HSE06 hybrid DFT run on hexagonal molybdenum disilicide, Al in an interstitial position (remark: the guest may have taken a host atom's site) finished: closest aluminum–silicon distance, charge state +3 = 2.44 Å, closest aluminum–silicon distance, charge state +2 = 2.44 Å, closest aluminum–silicon distance, charge state +1 = 2.43 Å
HSE06 hybrid DFT run on 4H-SiC (P63mc), Al on C's site, on the 2b site with 4 Si neighbours at a mean 1.88 Å (remark: this charge state isn't settled) finished: closest aluminum–silicon distance, charge state +2 = 2.28 Å, Δr(Al) from the lattice site, q = +2 = 0.01 Å, closest aluminum–silicon distance, charge state +1 = 2.20 Å, Δr(Al) from the lattice site, q = +1 = 0.06 Å, closest aluminum–silicon distance, charge state -1 = 2.18 Å, Δr(Al) from the lattice site, q = -1 = 0.01 Å
DD-RSH-CAM run on diamond cubic silicon, Al in an interstitial position finished: closest aluminum–silicon distance, charge state +2 = 2.47 Å
DD-RSH-CAM run on ordered Ge0.25Si0.75 (P-4m2), Al-on-Si substitution, ordered alloy, host site 2g (neighbors: 2 × Si, 2 × Ge, ⟨d⟩ = 2.38 Å) finished: closest aluminum–silicon distance, charge state 0 = 2.41 Å, Δr(Al) from the lattice site, q = 0 = 0.03 Å
HSE06 hybrid DFT run on zinc-blende GeSi (F-43m), Al on Ge's site finished: closest aluminum–silicon distance, charge state 0 = 2.40 Å, Δr(Al) from the lattice site, q = 0 = 0.01 Å